Simulation summary

Formula, Functional, Remark, Energy change on exchange with a surface atom [eV]
single Co adatom on the Ru(0001) surface whose outermost layer is one-quarter Bi, PBEsol, "the adatom is metastable, as it's lower once it enters or rearranges the surface; the clean slab's structure differs between functionals; the added element's arrangement is assumed", -2.331
isolated Au adatom on Al(111) under 3% biaxial tensile strain, r2SCAN+rVV10, -, 0.001
a single Hf adatom on Pt(100), r2SCAN+rVV10, -, -0.639
cobalt adatom on gold (100), r2SCAN+rVV10, -, -0.115
single Co adatom on the Cu(111) surface whose outermost layer is one-quarter Mo, PBEsol, functionals disagree on its spin; the added element's arrangement is assumed, -1.169